crystal & space group & case & theory & result \\
\hline
Mg2RuO4 & P4122 & u: 4.8, double counting: following, bands: r2scan, kelvin: 600 & r²SCAN+DMFT at 600 K with U = 4.8 eV, paramagnetic & largest PM-state long-lived site magnetic moment along one axis calculated with DMFT 1.72 μB; largest DMFT instantaneous on-site magnetic moment (z component) 2.06 μB \\
Fe$_3$O$_4$ & Imma, No. 74 & - & PBEsol+DMFT at 600 K, paramagnetic & largest PM-state long-lived site magnetic moment along one axis calculated with DMFT 4.80 μB \\
GeV$_3$O$_9$ & P4/ncc, No. 130 & double counting: following, bands: r2scan, kelvin: 600 & r²SCAN+DMFT at 600 K, paramagnetic & largest PM-state long-lived site magnetic moment along one axis calculated with DMFT 0.98 μB; largest DMFT instantaneous on-site magnetic moment (z component) 1.63 μB \\
TiV$_2$O$_4$ & Cmmm, No. 65 & double counting: following, bands: pbesol, kelvin: 600 & PBEsol+DMFT at 600 K, paramagnetic & largest PM-state long-lived site magnetic moment along one axis calculated with DMFT 2.89 μB; largest DMFT instantaneous on-site magnetic moment (z component) 2.98 μB \\
SrNi$_4$O$_8$ & R-3m, No. 166 & double counting: following, kelvin: 600 & r²SCAN+DMFT at 600 K, paramagnetic & largest PM-state long-lived site magnetic moment along one axis calculated with DMFT 1.78 μB \\
V3MoO6 & R3 & double counting: fixed, bands: r2scan, kelvin: 600 & r²SCAN+DMFT at 600 K with a fixed double counting, paramagnetic & largest PM-state long-lived site magnetic moment along one axis calculated with DMFT 1.90 μB; largest DMFT instantaneous on-site magnetic moment (z component) 2.27 μB \\
MgNi$_2$O$_4$ & I4$_1$/amd, No. 141 & double counting: following, bands: r2scan, kelvin: 600 & r²SCAN+DMFT at 600 K, paramagnetic & largest PM-state long-lived site magnetic moment along one axis calculated with DMFT 0.96 μB; largest DMFT instantaneous on-site magnetic moment (z component) 1.29 μB \\
La$_2$IrO$_6$ & P2$_1$/c, No. 14 & double counting: following, kelvin: 600 & r²SCAN+DMFT at 600 K, paramagnetic & largest PM-state long-lived site magnetic moment along one axis calculated with DMFT 1.90 μB \\